crystal	symmetry	system	method	remark	result
InP	-	zinc in an interstitial position (Zn_i)	DFT-HSE06	a lower state may be missing; a further charge may be stable; this method missed its lab check	highest stable charge state 2 e; lowest value of q among the stable charge states 0.00 e
HfO2	P42/nmc	B on O's site	DD-RSH-CAM	-	highest stable charge state 5 e; lowest value of q among the stable charge states -3 e
rhombohedral Sb2Te3	R-3m, no. 166	carbon atom occupying an antimony lattice site (C_Sb)	DFT-HSE06	this method missed its lab check	highest stable charge state 1 e; lowest value of q among the stable charge states -1 e
2H-MoSe2	-	gallium atom occupying a molybdenum lattice site (Ga_Mo)	DD-RSH-CAM	this method missed its lab check	highest stable charge state 0.00 e; lowest value of q among the stable charge states -2 e
monoclinic ZrO2	P21/c, no. 14	iron atom occupying a zirconium lattice site (Fe_Zr)	DD-RSH-CAM	this method missed its lab check	highest stable charge state 2 e; lowest value of q among the stable charge states -2 e
cristobalite-like GeSe2	I-42d, no. 122	molybdenum atom occupying a germanium lattice site (Mo_Ge)	r2SCAN+rVV10 with HSE06 band edges	a charge may not be stable	highest stable charge state 2 e
zinc-blende BP	-	silicon atom occupying a boron lattice site (Si_B)	r2SCAN with HSE06 band edges	a further charge may be stable; this method missed its lab check	highest stable charge state 1 e; lowest value of q among the stable charge states 0.00 e
Y3Al5O12 garnet	-	carbon atom occupying an yttrium lattice site (C_Y)	DFT-HSE06	this method missed its lab check	highest stable charge state 1 e
ferroelectric LiNbO3	R3c	In on Li's site	DD-RSH-CAM	a further charge may be stable	highest stable charge state 2 e; lowest value of q among the stable charge states 0.00 e
ferroelectric LiTaO3	R3c	Sb on Li's site	r2SCAN with HSE06 band edges	a further charge may be stable	highest stable charge state 4 e; lowest value of q among the stable charge states 2 e
ZnInGaO4	R3m, no. 160	barium atom occupying a zinc lattice site (Ba_Zn)	DD-RSH-CAM	the carriers may be the host's own; a charge may not be stable	highest stable charge state 2 e
ceria (CeO2)	Fm-3m	Al on Ce's site	DD-RSH-CAM	this method missed its lab check	highest stable charge state 3 e; lowest value of q among the stable charge states -1 e
A-La2O3	-	antimony atom occupying a lanthanum lattice site (Sb_La)	DFT-HSE06	a further charge may be stable	highest stable charge state 2 e; lowest value of q among the stable charge states 0.00 e
GaSb	-	zinc in an interstitial position (Zn_i)	r2SCAN+rVV10 with HSE06 band edges	a lower state may be missing; a charge may not be stable; a further charge may be stable	highest stable charge state 2 e; lowest value of q among the stable charge states 0.00 e
ordered In0.125Al0.875N	Cm, no. 8	chlorine in an interstitial position (Cl_i), an ordered alloy	DFT-HSE06	a lower state may be missing; this method missed its lab check	highest stable charge state 1 e; lowest value of q among the stable charge states -1 e
MgAl2O4 spinel	Fd-3m	Cl on O's site	r2SCAN with HSE06 band edges	a further charge may be stable; this method missed its lab check	highest stable charge state 1 e; lowest value of q among the stable charge states 0.00 e
α-quartz SiO2	-	fluorine in an interstitial position (F_i)	r2SCAN with HSE06 band edges	a lower state may be missing; the guest may have taken a host atom's site	highest stable charge state 1 e
monoclinic As2Se3	P21/c, no. 14	phosphorus atom occupying a selenium lattice site (P_Se), on the 4e site with 2 As neighbours at a mean 2.41 Å	DFT-HSE06	a further charge may be stable; not checked against measurements	highest stable charge state 1 e; lowest value of q among the stable charge states -1 e
β-Si3N4	-	cerium atom occupying a silicon lattice site (Ce_Si)	r2SCAN with HSE06 band edges	the carriers may be the host's own; a charge may not be stable; a further charge may be stable; not checked against measurements	highest stable charge state 1 e
InAs	-	germanium atom occupying an indium lattice site (Ge_In)	r2SCAN+rVV10 with HSE06 band edges	this method missed its lab check	highest stable charge state 1 e; lowest value of q among the stable charge states 0.00 e
Ge	-	substitutional boron atom (B_Ge)	r2SCAN with HSE06 band edges	this method missed its lab check	highest stable charge state 0.00 e; lowest value of q among the stable charge states -1 e
ordered Hf0.5Zr0.5O2	P21, no. 4	carbon in an interstitial position (C_i), an ordered alloy	DD-RSH-CAM	a lower state may be missing; this method missed its lab check	highest stable charge state 4 e; lowest value of q among the stable charge states -2 e
rutile TiO2	P42/mnm	interstitial Pd	r2SCAN with HSE06 band edges	a further charge may be stable; a lower state may be missing	highest stable charge state 4 e; lowest value of q among the stable charge states 0.00 e
ZnSe	-	nitrogen atom occupying a selenium lattice site (N_Se)	DFT-HSE06	not checked against measurements	highest stable charge state 0.00 e; lowest value of q among the stable charge states -1 e
3R-MoS2	-	phosphorus atom occupying a molybdenum lattice site (P_Mo)	r2SCAN+rVV10 with HSE06 band edges	this method missed its lab check	highest stable charge state 0.00 e; lowest value of q among the stable charge states -1 e
B-Ta2O5	C2/c	interstitial H	DD-RSH-CAM	a lower state may be missing; not checked against measurements	highest stable charge state 1 e; lowest value of q among the stable charge states -1 e
tetragonal PbTiO3	-	tungsten atom occupying a titanium lattice site (W_Ti)	DFT-HSE06	a further charge may be stable	highest stable charge state 2 e; lowest value of q among the stable charge states 0.00 e
sapphire (Al2O3)	-	sodium in an interstitial position (Na_i)	r2SCAN with HSE06 band edges	a lower state may be missing; a further charge may be stable	highest stable charge state 1 e; lowest value of q among the stable charge states 0.00 e
GaAl3P4	P-43m	Bi on P's site, an ordered alloy	DFT-HSE06	-	highest stable charge state 1 e; lowest value of q among the stable charge states 0.00 e
GaAs	-	silicon atom occupying a gallium lattice site (Si_Ga)	DD-RSH-CAM	this method missed its lab check	highest stable charge state 1 e; lowest value of q among the stable charge states 0.00 e
GeSi3	P-4m2	Al on Si's site, an ordered alloy, on the 2g site with 2 Si + 2 Ge neighbours at a mean 2.38 Å	DFT-HSE06	this method missed its lab check	highest stable charge state 0.00 e; lowest value of q among the stable charge states -1 e
AlN	-	oxygen in an interstitial position (O_i)	DD-RSH-CAM	a lower state may be missing; a charge may not be stable; this method missed its lab check	highest stable charge state 2 e